Simulation summary

1. rhombohedral Mg$_{2}$Ti$_{3}$AlS$_{8}$ (space group R$\bar{3}$m), neutral Al antisite on the Ti site, 28-atom host supercell: DFT-r2SCAN average DOS within approximately ±0.4 eV of the Fermi level 0.298 states/eV per atom, spin polarisation of the electronic states near the Fermi level 96.23 %, net spin magnetic moment per cell 5 μB, largest local magnetic moment (spin contribution) 0.867 μB